DFT results

| compound | method | valence band offset (film relative to the substrate) [eV] | conduction band offset (film relative to the substrate) [eV] |
|---|---|---|---|
| cubic CdSe (110)/InP (110) interface | r2SCAN+rVV10 with HSE06 band edges | -0.436 | -0.428 |
| Ag<sub>3</sub>PSe<sub>4</sub> (010)/ThO<sub>2</sub> (111) interface | r2SCAN+rVV10 with HSE06 band edges | 2.13 | -2.57 |